With DFT (r2SCAN), we obtain for Au3Ag2 (space group C2/m, No. 12) (+2.4% equibiaxial strain in (001), other strain components zero) a lowest optical phonon at the zone centre (negative if imaginary) of 53.65 cm⁻¹.

Calculations on NaLaIn2I6 (space group R3) with DFT (r2SCAN) yield a lowest optical phonon at the zone centre (negative if imaginary) of 28.46 cm⁻¹, a mean electronic relative permittivity of 4.198 and a long-wavelength refractive index (mean over directions) of 2.049.

With DFT (PBEsol), we obtain for Be3Zn3S5Se (space group P3m1) (+2% biaxial strain in the (0001) plane) a lowest optical phonon at the zone centre (negative if imaginary) of 46.35 cm⁻¹, a mean electronic relative permittivity of 5.862, a long-wavelength refractive index (mean over directions) of 2.421 and a birefringence (extraordinary less ordinary index) of 0.006.

With DFT (LDA), we obtain for HfRuIrAl (space group F-43m, No. 216) a lowest optical phonon at the zone centre (negative if imaginary) of 175.2 cm⁻¹.

Calculations on Ti3N4 (space group R-3m, No. 166) (at the lattice parameters of Zr3N4) with BEEF-vdW yield a lowest optical phonon at the zone centre (negative if imaginary) of -334.5 cm⁻¹.

With MACE-MPA-0 (machine-learned potential), we obtain for Ta4Nb3 (space group P6/mmm, No. 191) (biaxial ε_∥ = -3.6%, (0001) plane) a lowest optical phonon at the zone centre (negative if imaginary) of 94.67 cm⁻¹.

With SevenNet-0 (machine-learned potential), we obtain for Sc3VRu4 (space group P4/mmm, No. 123) a lowest optical phonon at the zone centre (negative if imaginary) of 56.89 cm⁻¹.

Calculations on ordered Zr0.5Ti1.5Mo3Cr (space group R3m, No. 160) (at the lattice parameters of Hf3ZrMo6Cr2) with DFT (r2SCAN) yield a lowest optical phonon at the zone centre (negative if imaginary) of 103.1 cm⁻¹.

Calculations on FeNi2Ag (space group R-3m, No. 166) with DFT (PBEsol) yield a lowest optical phonon at the zone centre (negative if imaginary) of 70.76 cm⁻¹.

With r²SCAN+D3(BJ), we obtain for ScAt3 (space group Cmcm, No. 63) a lowest optical phonon at the zone centre (negative if imaginary) of 18.73 cm⁻¹.

With DFT (r2SCAN), we obtain for Na2MnSnBr6 (space group R3) a lowest optical phonon at the zone centre (negative if imaginary) of 50.73 cm⁻¹.

With CHGNet 0.3.0 (machine-learned potential), we obtain for CuAgCoBr4 (space group I-4, No. 82) (+1.5% uniaxial strain parallel to [110]) a lowest optical phonon at the zone centre (negative if imaginary) of 24.29 cm⁻¹.

With DFT (PBEsol), we obtain for ordered InAs0.4Sb0.6 (space group Imm2, No. 44) (biaxial ε_∥ = -4.5%, (001) plane) a lowest optical phonon at the zone centre (negative if imaginary) of 26.67 cm⁻¹.

Calculations on NaZnAs (space group P6_3mc, No. 186) with DFT (PBEsol) yield a lowest optical phonon at the zone centre (negative if imaginary) of 86.57 cm⁻¹.

Calculations on BaPbW2O8 (space group I-4m2, No. 119) with DFT (PBEsol) yield a lowest optical phonon at the zone centre (negative if imaginary) of 32.02 cm⁻¹, a mean electronic relative permittivity of 3.604, a long-wavelength refractive index (mean over directions) of 1.898 and a birefringence (extraordinary less ordinary index) of 0.164.

With MACE-MPA-0 (machine-learned potential), we obtain for Ta2Si (space group I4/mcm, No. 140) a lowest optical phonon at the zone centre (negative if imaginary) of 89.27 cm⁻¹.

With DFT (r2SCAN), we obtain for ordered Mg0.4Zn0.6Se0.8Te0.2 (space group Imm2, No. 44) (pressure: 6 GPa) a lowest optical phonon at the zone centre (negative if imaginary) of 36.69 cm⁻¹, a mean electronic relative permittivity of 5.676 and a long-wavelength refractive index (mean over directions) of 2.382.

With DFT (PBEsol), we obtain for Sn4Si3C (space group P3m1, No. 156) (+2.25% equibiaxial strain in (0001), other strain components zero) a lowest optical phonon at the zone centre (negative if imaginary) of 44.17 cm⁻¹.

With DFT (PBEsol), we obtain for Mn2GaBi3 (space group P-4m2, No. 115) a lowest optical phonon at the zone centre (negative if imaginary) of 26.61 cm⁻¹.

Calculations on InBiO2 (space group P6_3/mmc, No. 194) (biaxial ε_∥ = -2.4%, (11-20) plane) with PET-OMat-S (machine-learned potential) yield a lowest optical phonon at the zone centre (negative if imaginary) of 22.87 cm⁻¹.

With DFT (r2SCAN), we obtain for WO2 (space group Fm-3m, No. 225) (biaxial ε_∥ = +1%, (001) plane) a lowest optical phonon at the zone centre (negative if imaginary) of -247.3 cm⁻¹.

Calculations on PtZnAg2 (space group P4mm, No. 99) with DFT (PBEsol) yield a lowest optical phonon at the zone centre (negative if imaginary) of 80.36 cm⁻¹, a resistivity from phonons at 300 K (in the basal plane) of 3.974 μΩ cm, a resistivity from phonons at 300 K (along c) of 3.526 μΩ cm, an electron-phonon coupling constant λ of 0.172 and an electrons' mean free path at 300 K of 28.68 nm.

With DFT (r2SCAN), we obtain for ordered InGa0.5Al0.5Sb0.5As2.5 (space group Cm, No. 8) a lowest optical phonon at the zone centre (negative if imaginary) of 44.22 cm⁻¹.

Calculations on YCo2P2 (space group I4/mmm, No. 139) (biaxial ε_∥ = -0.8%, (100) plane) with DFT (PBEsol) yield a lowest optical phonon at the zone centre (negative if imaginary) of 178.9 cm⁻¹.